DFT results

K4Cu3Br10 in I4/mmm by r²SCAN+U+rVV10 => saturation magnetisation μ_0M_s 0.010 T, P(E_F) -13 %
Sr2CoReO6 in P21/c, monoclinic by r²SCAN+U => saturation magnetisation μ_0M_s 0.19 T
TlBiCoCl6 in P312, trigonal by r²SCAN+U+rVV10 => saturation magnetisation μ_0M_s 0.13 T
ordered Zr0.5Ti0.5Cu in Fm-3m, cubic by r²SCAN => saturation magnetisation μ_0M_s 0.33 T, P(E_F) -17 %
Cs2CdZn3F12 in R-3m by r²SCAN => saturation magnetisation μ_0M_s 0.081 T, P(E_F) -93 %
CsRb2CeI8 in P2/m, monoclinic by r²SCAN+rVV10 => saturation magnetisation μ_0M_s 0.002 T, P(E_F) 88 %
Hf3Co6Si2 in Im-3m, cubic by r²SCAN => saturation magnetisation μ_0M_s 0.35 T, P(E_F) -37 %
CrRh3Ir2 in P21/m, monoclinic by r²SCAN => saturation magnetisation μ_0M_s 0.14 T, P(E_F) 13 %
MnFeZn2 in Cmmm, orthorhombic by r²SCAN => saturation magnetisation μ_0M_s 1.30 T, P(E_F) -55 %
Pd14AgSe in Amm2, orthorhombic by r²SCAN => saturation magnetisation μ_0M_s 0.16 T, P(E_F) -47 %
Cs2KNp3S8 in R3m, rhombohedral by r²SCAN+rVV10 => saturation magnetisation μ_0M_s 0.20 T
C12H10Co2O11S2 in C2/c, monoclinic by r²SCAN+rVV10 => saturation magnetisation μ_0M_s 0.19 T
Ti4Co9 in R-3m by r²SCAN => saturation magnetisation μ_0M_s 0.79 T, P(E_F) -20 %
Mn5Ge3B in P63/mcm, hexagonal by r²SCAN => saturation magnetisation μ_0M_s 1.38 T, P(E_F) -23 %
MnCoPdAl in F-43m, cubic by r²SCAN => saturation magnetisation μ_0M_s 1.12 T, P(E_F) 59 %
Sc2Co5Zn5 in Pmmm, orthorhombic by r²SCAN => saturation magnetisation μ_0M_s 0.45 T, P(E_F) -18 %
Ac3N3Br in R-3, rhombohedral by r²SCAN+rVV10 => saturation magnetisation μ_0M_s 0.010 T, P(E_F) -6 %
K2PaWO6 in Fm-3m, cubic by r²SCAN => saturation magnetisation μ_0M_s 0.081 T, P(E_F) 100 %
Zr2V3Mn in R-3m by r²SCAN => saturation magnetisation μ_0M_s 0.20 T, P(E_F) -53 %
MgMn5Cr(PO4)6 in P1 by r²SCAN+U => saturation magnetisation μ_0M_s 0.026 T
NaCeSe2 in R-3m, rhombohedral by r²SCAN+rVV10 => saturation magnetisation μ_0M_s 0.11 T
Rh2Pd3 in R-3m, rhombohedral by r²SCAN => saturation magnetisation μ_0M_s 0.10 T, P(E_F) 6 %
Fe2CoNi3 in Cmmm, orthorhombic by r²SCAN => saturation magnetisation μ_0M_s 1.73 T, P(E_F) -47 %
Sr5Rh2Sb in I4/mcm, tetragonal by r²SCAN => saturation magnetisation μ_0M_s 0.027 T, P(E_F) 22 %